## TiCl adsorbed on Si/Ti-terminated Ti5Si3(0001)
rev-vdW-DF2 results
shortest titanium-titanium bond from adsorbate to surface: 2.54 angstrom
shortest interfacial Ti–Si bond, adsorbate Ti to surface Si: 2.60 angstrom
shortest interfacial Cl–Ti bond, adsorbate Cl to surface Ti: 2.51 angstrom
intramolecular Ti–Cl bond length of the adsorbed species: 2.41 angstrom

## amorphous In-Zn oxide (In:Zn = 1:2), O atom (bonded to 4 Zn at 1.97 to 1.98 Å), defect-free, quenched sample 5
LAK on r2SCAN geometries results
remark: such values missed their lab check; a learned potential made the glass
¹⁷O quadrupolar coupling constant C_Q: 1.54 MHz

## bare Cu(111), Cl atom (in Cl4Ta; bonded to Ta, and to Cu of the surface; one of 3 alike) of the adsorbed product of the step TaCl5 → TaCl4* + Cl*, coverage 1.14 per nm²
RPBE ΔSCF on r2SCAN+rVV10 geometries results
remark: its lab check passed, but had no case like this; the product may have lower forms
Cl 2p3/2 binding energy (referenced to the Fermi level, calibrated to one measured line): 198.68 eV

## zero-bias MIM junction of FE HfO₂(111) (Pca2_1) with Ru(0001) on both sides, 6 cation planes thick, hcp Ru strained to fit the film, abrupt single-domain model, polarization counted from cubic fluorite, with 1 O added for each outermost cation at its top interface, at the bottom electrode
PBEsol on r2SCAN+rVV10 geometries results
remark: the same calculation in r2SCAN+rVV10 missed its lab check; includes any change in the interface's bonding
change in the interfacial barrier E_C − E_F on ferroelectric switching (P away from minus toward the electrode): -0.15 eV

## β-silicon carbide, molybdenum on the silicon site, spin-polarized, total moment 1 μB at charge state +1 and 2 μB at charge state 0
r²SCAN results
remark: such barriers missed their lab check, and real ones can be far lower
classical electron capture barrier at charge +1 from the configuration coordinate diagram: 0.21 eV
E_b (Marcus), electron capture, q = +1: 0.20 eV
Marcus barrier height for hole trapping at the defect with charge 0: 0.34 eV

## the second transition state in the aqueous cleavage of the Si-O bond of Si(OSiH3)(OH)2-OH (a cluster model of SiO2) by water, 3 further explicit waters, in pure water, associative path; at this point: 2 H transfers
ωB97M-V/SMD//B3LYP-D4 results
Si-O WBO (bond to leaving group): 0.64
IAO net charge q(Si) of the central atom: 1.86 e
leaving O atom charge (IAO): -0.88 e

## In-Ga-O in the amorphous phase (In:Ga at. ratio 1:2), O atom (neighbours Ga at 1.83 Å (which has 4 O), Ga at 1.86 Å (4 O), In at 2.17 Å (5 O); 2.64 Å from the defect) at an O vacancy (charge 0; the missing O was bonded to 2 In and 2 Ga; nearest metals Ga at 1.5 Å, In at 1.8 Å, In at 2.2 Å, Ga at 2.5 Å and Ga at 3.7 Å)
r2SCAN ΔSCF results
remark: not checked against measurements; a learned potential made the glass
O 1s core-level shift (CLS) from the mean O binding energy in the pristine film: 0.84 eV

## isolated Nb adatom at a close-packed step edge of V(110)
r2SCAN+rVV10 results
remark: this method missed its lab check on barriers
hop barrier for an adatom attached at the step's foot, moving along the step: 0.327 eV
step-descent barrier by hopping, from the upper step edge: 1.675 eV
step-down diffusion barrier via atomic exchange, relative to the upper-edge site: 0.288 eV

## reaction AlH(N(CH3)2)2* → AlH(N(CH3)2)* + N(CH3)2* on Al-terminated NiAl(100)
r2SCAN+rVV10//rev-vdW-DF2 results
remark: the same calculation in rev-vdW-DF2 missed its lab check
activation energy from the adsorbed reactant: 0.97 eV
transition-state energy relative to the gas-phase reactant: -2.73 eV

## transition state for the gas-phase protolysis reaction MoO₂Cl₂ + CH₃SH → MoO₂(CH₃S)Cl + HCl, on the singlet potential energy surface
ωB97X-D3(BJ) results
imaginary frequency magnitude: 365 1/cm
Σq_Hirshfeld (atoms of reactant 1): -0.10 e

## aqueous cleavage of the Si-Si bond of Si(OH)3-SiH2PH2 (a cluster model of phosphorus-doped silicon) by F⁻, 3 additional explicit water molecules, 1 M etchant, associative mechanism
ωB97M-V/SMD//B3LYP-D4 results
remark: this method missed its lab check
Gibbs free energy of the reactant complex relative to the separated reactants at 25 °C: 12.2 kJ mol⁻¹
relative Gibbs energy of TS1 (Si-F formation, 25 °C, separated reactants taken as zero): 36.2 kJ mol⁻¹
ΔG_IM relative to the sum of the isolated reactants (adduct intermediate, T = 25 °C): 28.3 kJ mol⁻¹
G_rel(TS2) for Si-Si scission and H transfer (T = 25 °C, isolated reactants = 0): 40.4 kJ mol⁻¹
ΔG(separated reactants → product complex) at 25 °C: -81.9 kJ mol⁻¹

## dissociation of adsorbed SiCl₂F into adsorbed SiCl₂ and F on Si/Ti-terminated C54 TiSi₂(131) (a < b < c setting)
RPBE//rev-vdW-DF2 results
remark: no saddle, as the path falls straight to the products; further bonds break past the saddle
maximum energy along the proposed reaction path, relative to the adsorbed reactant: 0.12 eV

## ordered Hf₀.₅Zr₀.₅O₂ in Pc, no. 7, silicon on the hafnium site neighboring magnesium on the hafnium site, polar orthorhombic phase, Hf and Zr in alternate (001) planes, charge -1, spin 1/2, about C1 symmetry, nucleus: Mg with 6 O at 2.02 to 2.42 Å, part of the defect, 5.24 Å from the atom with the most spin
DD-PBE0 on HSE06 geometries results
remark: this charge is never the stable one
²⁵Mg quadrupolar coupling constant C_Q: 5.07 MHz
net unpaired spin inside the atomic Voronoi polyhedron: 0.000 electrons

## amorphous In-Ga-Zn oxide (In:Ga:Zn = 4:1:1), O atom (bonded to 2 In and 1 Ga; 3.45 Å from the defect) at interstitial H (charge -1; as H on metal; nearest metals Ga at 1.6 Å, In at 2.8 Å, In at 3.1 Å, In at 3.3 Å and Ga at 3.3 Å)
HSE06 on r2SCAN geometries results
remark: such values missed their lab check; a learned potential made the glass; usually not the lowest form at this charge
¹⁷O quadrupolar coupling constant C_Q: 5.68 MHz

## freestanding HfO₂ membrane with (001) faces and 6 cation layers, derived from the monoclinic P21/c polymorph, bare 2×1 supercell of 53 Å² with 2 Nd substituting for Hf and 1 O vacancy, dopants in cation layer 2 from the surface
r2SCAN+rVV10 results
remark: this method missed its lab check; the doped film is only metastable with the dopants in the middle
segregation energy relative to the film centre, negative if favourable: -0.341 eV per Nd

## ordered Mg₀.₂₅Zn₀.₇₅Se in P4̄3m, no. 215, rhodium on the magnesium site, ordered phase of the alloy
r²SCAN results
Rh–Se nearest-neighbour bond length for charge +2: 2.41 angstrom
rhodium displacement from the lattice site in the +2 charge state: 0.09 angstrom
Rh–Se nearest-neighbour bond length for charge +1: 2.46 angstrom
rhodium displacement from the lattice site in the +1 charge state: 0.01 angstrom
Rh–Se nearest-neighbour bond length for charge 0: 2.52 angstrom
rhodium displacement from the lattice site in the 0 charge state: 0.00 angstrom

## pristine tungsten (110) substrate, C atom (bonded to H, N and 2 C; one of 2 alike) of intact adsorbed SiH3(NiPr2), surface coverage 0.88 nm⁻²
r2SCAN ΔSCF on r2SCAN+rVV10 geometries results
remark: its lab check passed, but had no case like this; partly dissociated, with a bond stretched by over 18%; at best metastable, as a reacted form is lower; the hole is probably overscreened in this small cell; a charge-transfer final state, so the main line may lie higher
C 1s binding energy (referenced to the Fermi level, calibrated to one measured line): 285.76 eV

## amorphous multicomponent oxide with In, Ga and Zn cations in a mole ratio of 1:1:4, In atom (bonded to 5 O at 2.03 to 2.48 Å), defect-free, melt-quenched sample 6
LAK on r2SCAN geometries results
remark: such values missed their lab check, which had only other elements; a learned potential made the glass
indium-115 quadrupolar coupling C_Q: -269 MHz

## InP (indium phosphide), hydrogen interstitial neighboring nitrogen on the phosphorus site, charge 0, spin 1/2, about C3v symmetry, nucleus: In with 1 H at 2.32 Å and 3 P at 2.55 Å, with the most spin
r2SCAN on HSE06 geometries results
net unpaired spin inside the atomic Voronoi polyhedron: 0.254 electrons

## Si(111) with an overlayer of SiO₂, O atom (bonded to 2 Si at 1.62 to 1.64 Å with an angle of 153°; 1.9 Å from the defect's centre; 1.0 Å into the amorphous SiO2 from the interface) at a Si vacancy (charge -1; spin moment 1 μB; 0.9 Å into the Si from the interface) in a stack
HSE06 ΔSCF results
remark: atoms' shifts narrowly missed their lab check; one small model of the interface; the mean of any spin-split line; the carrier is trapped on other atoms nearby
O 1s core-electron binding energy shift (ΔCEBE), zeroed at the interior average of the amorphous SiO₂ film without the defect: -1.20 eV

## MoO2Br2 adsorbed on Si-terminated tetragonal MoSi2(112) precovered with 6.5 CH3 per nm², 1.24 nm² cell
r2SCAN+rVV10//rev-vdW-DF2 results
remark: the same calculation in rev-vdW-DF2 missed its lab check on clean surfaces; the surface itself rearranges; the layer rearranges into a higher form than its reference, and a lower one may exist; it may split as it lands; an adsorbed state may be short-lived; the layer has a lower arrangement that the search missed; may include a further rebuilding of the surface
change in E_ads with respect to the pristine surface (positive = less strongly bound): 1.47 eV

## SrF₂ (strontium fluoride) in Fm3̄m, no. 225, fluorite structure, uniaxial tension along [110], all other stress components relaxed
r²SCAN results
lowest vibrational frequency of a small supercell strained 12.5% in tension (rigid translations removed, imaginary shown as negative): 1.44 THz

## tetragonal ZrO₂ (P42/nmc) doped with nitrogen on 3.12% of the anion sites, charge-balanced by oxygen vacancies on 1.56% of the O sites, Zr₃₂O₆₁N₂ supercell in its lowest-energy orientation, clamped to the +2% biaxially strained (111) plane of the polar phase
LDA results
remark: the same calculation in r2SCAN+rVV10 missed its lab check; the tetragonal cell is distorted, and is tetragonal only on average
film energy relative to the polar orthorhombic phase (Pca2_1) film: -5.7 meV per formula unit

## amorphous multicomponent oxide with In, Ga and Zn cations in a mole ratio of 1:2:1, Ga atom (with a share of the trapped electrons; neighbours O at 1.86, 1.98 and 1.99 Å; nearest metal Zn at 2.36 Å; 3.17 Å from the defect) at interstitial H (charge -1; as a hydroxyl; nearest metals Zn at 2.2 Å, Ga at 2.2 Å, In at 2.7 Å, Zn at 2.8 Å and Ga at 3.1 Å)
LAK on r2SCAN geometries results
remark: such values missed their lab check; a learned potential made the glass; metals trap two of the electrons, and in HSE06 such forms are almost never as stable as charge +1
⁷¹Ga NMR quadrupolar coupling parameter C_Q: -29.1 MHz
quadrupolar asymmetry: 0.74